Computed values

N<sub>2</sub> adsorbed on O-precovered Ru(0001) with 11.8 O atoms per nm², 1.02 nm² of surface per periodic cell by rev-vdW-DF2 -> shortest bond from adsorbate N to surface Ru 2.02 Å, N-N bond length within the adsorbate 1.11 Å
NH<sub>2</sub> on unpassivated RuAl(110), intact molecule, surface coverage 1.00 nm^-2 by r2SCAN+rVV10 -> shortest bond from adsorbate N to surface Ru 2.09 Å, largest change in N-H bond length on adsorption -0.011 Å
NEt3 adsorbed on bare RuO2(110), intact molecule, surface coverage 0.85 nm^-2 by vdW-DF2 -> shortest bond from adsorbate N to surface Ru 2.57 Å